With DFT-r2SCAN, we obtain for FeSi (iron monosilicide) [C2/m] a 46 component of the elastic stiffness tensor in Voigt notation of 2.5 GPa.
With r2SCAN+rVV10, we obtain for BiTeSe [C2/m] (remark: elastically unstable) a 44 component of the elastic stiffness tensor in Voigt notation of -2.8 GPa, a 55 component of the elastic stiffness tensor in Voigt notation of 6.1 GPa, a 66 component of the elastic stiffness tensor in Voigt notation of 2.0 GPa, a 15 component of the elastic stiffness tensor in Voigt notation of 5.9 GPa, a 25 component of the elastic stiffness tensor in Voigt notation of 3.5 GPa and a 35 component of the elastic stiffness tensor in Voigt notation of -9.0 GPa.
With r2SCAN+rVV10, we obtain for C₇H₁₁N₃O₂S [P1̄] a 45 component of the elastic stiffness tensor in Voigt notation of -2.1 GPa, a 46 component of the elastic stiffness tensor in Voigt notation of 0.2 GPa and a 56 component of the elastic stiffness tensor in Voigt notation of 0.3 GPa.
With DFT-r2SCAN, we obtain for Pt₅Pd₂Hf [Fmmm] a 11 component of the elastic stiffness tensor in Voigt notation of 369 GPa, a 12 component of the elastic stiffness tensor in Voigt notation of 195 GPa, a 13 component of the elastic stiffness tensor in Voigt notation of 151 GPa, a 22 component of the elastic stiffness tensor in Voigt notation of 314 GPa, a 23 component of the elastic stiffness tensor in Voigt notation of 203 GPa and a 33 component of the elastic stiffness tensor in Voigt notation of 336 GPa.
Calculations on MoLaON₂ [P2₁/c] with DFT-r2SCAN yield a 44 component of the elastic stiffness tensor in Voigt notation of 115 GPa, a 55 component of the elastic stiffness tensor in Voigt notation of 86.9 GPa, a 66 component of the elastic stiffness tensor in Voigt notation of 112 GPa, a 15 component of the elastic stiffness tensor in Voigt notation of -5.1 GPa, a 25 component of the elastic stiffness tensor in Voigt notation of -4.2 GPa and a 35 component of the elastic stiffness tensor in Voigt notation of -7.5 GPa.
Calculations on Ga₄Cu₂NiSr [R3̄m] with DFT-r2SCAN yield a 11 component of the elastic stiffness tensor in Voigt notation of 161 GPa, a 12 component of the elastic stiffness tensor in Voigt notation of 68.3 GPa, a 13 component of the elastic stiffness tensor in Voigt notation of 38.9 GPa, a 33 component of the elastic stiffness tensor in Voigt notation of 115 GPa, a 44 component of the elastic stiffness tensor in Voigt notation of 38.3 GPa and a 14 component of the elastic stiffness tensor in Voigt notation of -23.9 GPa.
With DFT-r2SCAN, we obtain for Zn2(O2)(SeO4)2 [P21/c] a 11 component of the elastic stiffness tensor in Voigt notation of 46.6 GPa, a 12 component of the elastic stiffness tensor in Voigt notation of 19.4 GPa, a 13 component of the elastic stiffness tensor in Voigt notation of 9.9 GPa, a 22 component of the elastic stiffness tensor in Voigt notation of 36.3 GPa, a 23 component of the elastic stiffness tensor in Voigt notation of 13.6 GPa and a 33 component of the elastic stiffness tensor in Voigt notation of 36.7 GPa.
Calculations on Zn₂Au₄Cu₃ [C2/m] with DFT-r2SCAN yield a 46 component of the elastic stiffness tensor in Voigt notation of -0.5 GPa.
Calculations on HgMoO₄ (mercury(II) molybdate) [C2/c] with DFT-r2SCAN yield a 44 component of the elastic stiffness tensor in Voigt notation of 23.7 GPa, a 55 component of the elastic stiffness tensor in Voigt notation of 31.4 GPa, a 66 component of the elastic stiffness tensor in Voigt notation of 45.4 GPa, a 15 component of the elastic stiffness tensor in Voigt notation of -17.8 GPa, a 25 component of the elastic stiffness tensor in Voigt notation of -8.8 GPa and a 35 component of the elastic stiffness tensor in Voigt notation of -9.0 GPa.
Calculations on ZnMgLa₂S₅ [Cmc2₁] with DFT-r2SCAN yield a 44 component of the elastic stiffness tensor in Voigt notation of 33.5 GPa, a 55 component of the elastic stiffness tensor in Voigt notation of 47.2 GPa and a 66 component of the elastic stiffness tensor in Voigt notation of 41.1 GPa.
Calculations on C₁₂H₁₀BrNO [P1̄] with r2SCAN+rVV10 yield a 45 component of the elastic stiffness tensor in Voigt notation of 2.3 GPa, a 46 component of the elastic stiffness tensor in Voigt notation of -1.0 GPa and a 56 component of the elastic stiffness tensor in Voigt notation of -0.3 GPa.
Calculations on AlBiSe [P2₁/m] with r2SCAN+rVV10 yield a 11 component of the elastic stiffness tensor in Voigt notation of 22.9 GPa, a 12 component of the elastic stiffness tensor in Voigt notation of 12.6 GPa, a 13 component of the elastic stiffness tensor in Voigt notation of 8.0 GPa, a 22 component of the elastic stiffness tensor in Voigt notation of 76.2 GPa, a 23 component of the elastic stiffness tensor in Voigt notation of 10.4 GPa and a 33 component of the elastic stiffness tensor in Voigt notation of 41.3 GPa.
Calculations on La4GeAs2S [P2/m] with r2SCAN+rVV10 yield a 11 component of the elastic stiffness tensor in Voigt notation of 124 GPa, a 12 component of the elastic stiffness tensor in Voigt notation of 37.6 GPa, a 13 component of the elastic stiffness tensor in Voigt notation of 48.7 GPa, a 22 component of the elastic stiffness tensor in Voigt notation of 119 GPa, a 23 component of the elastic stiffness tensor in Voigt notation of 51.6 GPa and a 33 component of the elastic stiffness tensor in Voigt notation of 110 GPa.
Calculations on C16H16Ag2F6N2O6S4 [P-1] with r2SCAN+rVV10 yield a 11 component of the elastic stiffness tensor in Voigt notation of 20.9 GPa, a 12 component of the elastic stiffness tensor in Voigt notation of 10.3 GPa, a 13 component of the elastic stiffness tensor in Voigt notation of 17.3 GPa, a 22 component of the elastic stiffness tensor in Voigt notation of 21.3 GPa, a 23 component of the elastic stiffness tensor in Voigt notation of 11.2 GPa and a 33 component of the elastic stiffness tensor in Voigt notation of 25.5 GPa.
Calculations on C₂₄H₂₄B₂O₆ [P1̄] with r2SCAN+rVV10 yield a 11 component of the elastic stiffness tensor in Voigt notation of 18.6 GPa, a 12 component of the elastic stiffness tensor in Voigt notation of 9.9 GPa, a 13 component of the elastic stiffness tensor in Voigt notation of 9.0 GPa, a 22 component of the elastic stiffness tensor in Voigt notation of 43.8 GPa, a 23 component of the elastic stiffness tensor in Voigt notation of 23.4 GPa and a 33 component of the elastic stiffness tensor in Voigt notation of 21.2 GPa.
With DFT-r2SCAN, we obtain for Sr3Ru2O9 [P-1] a 44 component of the elastic stiffness tensor in Voigt notation of 26.3 GPa, a 55 component of the elastic stiffness tensor in Voigt notation of 37.0 GPa, a 66 component of the elastic stiffness tensor in Voigt notation of 27.2 GPa, a 14 component of the elastic stiffness tensor in Voigt notation of -5.1 GPa, a 15 component of the elastic stiffness tensor in Voigt notation of 6.3 GPa and a 16 component of the elastic stiffness tensor in Voigt notation of -13.6 GPa.